Task: estimate the DFT-r2SCAN result for Ta substituting for Cr in Cr3Si in Pm-3n (1 in 24).
Answer: energy of substitution 0.37 eV